DFT results

[PBEsol on r2SCAN geometries] interstitial Li in amorphous SiOCN containing 11% H, charge 0, mean over cells (remark: not checked against measurements; the glass is a bond-switching model; charge or spin leaves the guest in some cells): migration barrier over 10 Å from the lowest-energy site = 1.31 eV
[ωB97X-D3(BJ)] gaseous BMe(PH3)⁺, doublet, rearranged, cation of: methyl(phosphine)boron (remark: a structure keeps a stray imaginary mode): B-C internuclear distance = 1.530 Å, B-P internuclear distance = 1.950 Å
[HSE06-D3//r2SCAN+rVV10] bare m-HfO₂(001) with adsorbed O₃, coverage 0.95 per nm², intact (remark: the surface is metastable, as it has a lower form; at best metastable, as a reacted form is lower in r2SCAN+rVV10; a bond of the surface opens): E_ad (negative values indicate attraction to the surface) = -1.80 eV
[rev-vdW-DF2] reaction Ti(CH3CH(CH3)O)3N* + H* → Ti(CH3CH(CH3)O)2N* + CH3CH(CH3)OH* on N/Ti-terminated TiN(100) (remark: this method missed its lab check; the saddle is only one stage's, and another may be higher; DFT didn't follow the whole path): energy barrier measured from the isolated adsorbed reactants = 1.20 eV
[transition-state theory on r2SCAN+rVV10] α-cristobalite SiO2(101) with 4.9 single silanols per nm², reaction O-Si(nPr)Cl2* + H → O-Si(nPr)Cl* + HCl (ligand's removal by a hydrogen atom; following O-H* + Si(nPr)Cl3 → O-Si(nPr)Cl2* + HCl; the grafted Si is bonded to one O of the surface), 1.63 nm² cell (remark: not checked against measurements): log10 of the number of barrier crossings per second per free site from the gas at 1 Torr, 100 °C = -3.3, log10 of the number of barrier crossings per second per free site from the gas at 1 Torr, 200 °C = -1.4, log10 of the number of barrier crossings per second per free site from the gas at 1 Torr, 300 °C = -0.2, log10 of the number of barrier crossings per second per free site from the gas at 1 Torr, 400 °C = 0.6
[r²SCAN] cubic diamond (carbon), F substitutional, in its lowest form at each charge: (+/0) defect level above the top of the valence band = 0.83 eV, pressure coefficient of the energy separation from the VBM up to the (+1/0) level = 4 meV/GPa, pressure coefficient of the energy separation from the (+1/0) level up to the CBM = 1 meV/GPa
[scalar-relativistic r2SCAN] isolated neutral Si–Y diatomic system, lowest electronic state found, spin-unrestricted: net number of unpaired electrons at 1.1 Å = 1, net number of unpaired electrons at 1.2 Å = 1, net number of unpaired electrons at 1.3 Å = 1, net number of unpaired electrons at 1.4 Å = 1, net number of unpaired electrons at 1.5 Å = 1, net number of unpaired electrons at 1.6 Å = 1
[r²SCAN] copper (Cu) (Fm3̄m), (111) cleavage with Pd replacing Cu atoms at the fracture plane, 4.52 Pd per nm² or 1 per 4 primitive cells of the plane, neutral cell, cut between atomic planes 2.06 Å apart, with Pd on the relaxed surface after cleaving: net Bader charge of palladium = -0.39 e, shortest palladium-copper distance = 2.528 Å, height h_Pd above the highest host surface atom = 0.07 Å
[ωB97X-D3(BJ)] gaseous Si(OH)(CH3)2(N(CH3)2): permanent electric dipole moment (μ) = 1.50 D
[DD-RSH-CAM] cubic calcium fluoride, Ca-site Li: nearest-neighbour Li–F distance, charge state +1 = 1.81 Å, Li dopant offset from the lattice site at q = +1 = 0.93 Å, nearest-neighbour Li–F distance, charge state 0 = 1.87 Å, Li dopant offset from the lattice site at q = 0 = 0.78 Å, nearest-neighbour Li–F distance, charge state -1 = 2.04 Å, Li dopant offset from the lattice site at q = -1 = 0.65 Å
[ωB97M-V/C-PCM//B3LYP-D4] Ge-O bond breaking by HF₂⁻(aq) in GeO₂ modeled as a GeCl₂(OH)-OGeH₃ cluster, 3 further explicit waters, etchant at 1 mol/L, associative path (remark: this method missed its lab check; the change with temperature is unreliable): log10 of the reaction rate per bond in 1/s from the Eyring equation at 80 °C with 1 M etchant = 6.9
[r2SCAN ΔSCF] amorphous In-Ga-Zn oxide (In:Ga:Zn = 4:2:3), O atom (of a hydroxyl; neighbours Ga at 1.96 Å (which has 3 O), Zn at 1.99 Å (4 O), In at 2.30 Å (5 O); H at 1.035 Å; 1.04 Å from the defect) at an O vacancy holding two H (charge +2; as one H on metal and a hydroxyl; the missing O was bonded to 2 In and 2 Ga; nearest metals Ga at 1.8 Å, Ga at 2.2 Å, In at 2.4 Å, In at 2.5 Å and Zn at 3.5 Å) (remark: a learned potential made the glass; without the cell's charged background, about 0.2 eV higher per unit of positive charge): ΔE_B(O 1s) with respect to the pristine-film O average = 1.89 eV
[HSE06] H_i near the interfaces of the HfO₂/SiO₂/Si(110) stack, 1.7 Å into the amorphous SiO2 from interface 4, the lower (110) face of Si against SiO2, bonded to 1 O at charge +1, bonded to 2 Hf at charge -1 (remark: one site in one model; the H stays a proton, with its electrons on the stack's own atoms; a charge may be bound only by the small cell; its depth differs with its charge; this method missed its lab check): defect effective U parameter centered on charge state 0 = -1.17 eV
[PBEsol] bixbyite In2O3 (Ia-3), Rh on In's site, S6-symmetric In site, neutral: Rh self-force constant along the softest principal axis = 25.2 eV/Å², on-site force constant of Rh along the intermediate principal axis = 31.2 eV/Å², Rh self-force constant along the stiffest principal axis = 31.2 eV/Å²
[rev-vdW-DF2] surface step AlH₃(N(CH₃)₃)* → AlH₂(N(CH₃)₃)* + H* on the Co(0001) surface (remark: it probably has a faster way to split): d_TS(Al-H), breaking bond = 2.18 Å, modulus of the imaginary harmonic frequency of the transition structure on a rigid slab = 453 1/cm, q_ads(TS), net Bader charge = 0.70 e
[r2SCAN with semicore states] InGaZnO₄ with an amorphous structure, 96 O atoms, defect-free, quenched sample 6 (remark: such values missed their lab check; a learned potential made the glass): mean absolute C_Q(¹⁷O) (all sites) = 3.27 MHz, average absolute ¹⁷O NQCC (C_Q) across the 34 sites bonded to 3 metal cations = 4.63 MHz, average absolute ¹⁷O NQCC (C_Q) across the 59 sites bonded to 4 metal cations = 2.57 MHz, average absolute ¹⁷O NQCC (C_Q) across the 3 sites bonded to 5 metal cations = 1.75 MHz